{"compound": "BaLa2O4", "space_group": "No. 62", "method": "r²SCAN", "net magnetization [μ_B/atom]": 0.00}
{"compound": "In8Ga16Al6SnSiO48", "space_group": "C2", "system": "no spin", "method": "r2SCANh", "density [g/cm3]": 5.80}
{"compound": "BiInTe2(0001) slab", "space_group": "No. 166", "method": "r2SCAN+rVV10", "γ_surf [J/m²]": 0.35}
{"compound": "Ca3Ni7B2", "space_group": "No. 166", "method": "r²SCAN", "rigidity modulus [GPa]": 59, "Young's modulus [GPa]": 151}
{"compound": "L12 Cu3Ag", "space_group": "Pm-3m", "method": "revTPSS", "ΔEf [eV per atom]": 0.09}
{"compound": "BaSrTa2O7(001) slab", "space_group": "No. 71", "method": "r2SCAN+rVV10", "electron affinity (semilocal DFT) [eV]": 1.73, "ionisation energy I at the semilocal level [eV]": 4.48}
{"compound": "GaSbTe2", "space_group": "No. 166", "method": "r2SCAN+rVV10", "density [g/cm3]": 6.44, "energy relative to the most stable decomposition products [meV atom⁻¹]": 136, "cohesive energy of the solid [eV per atom]": 2.84, "DOS at the Fermi level [per eV per atom]": 0.03}
{"compound": "Bi2MgTe4", "space_group": "No. 166", "method": "r²SCAN", "theoretical minimum direct band gap [eV]": 1.21, "theoretical SOC-corrected band gap [eV]": 0.30}
{"compound": "UCCl", "space_group": "C2/m", "system": "(001) surface", "method": "r2SCAN+rVV10", "WF [eV]": 4.33}
{"compound": "Sr2Cu(BO3)2", "space_group": "P21/c", "system": "(20-1) surface", "method": "r2SCAN+U", "VBM depth below vacuum [eV]": 4.64}
{"compound": "CaAgBi2", "space_group": "No. 129", "method": "r2SCAN+rVV10", "average volume per atom [Å^3/atom]": 26.7}
{"compound": "V20RuSi4C7(102) slab", "space_group": "No. 35", "method": "r²SCAN", "γ_surf [J/m²]": 2.63}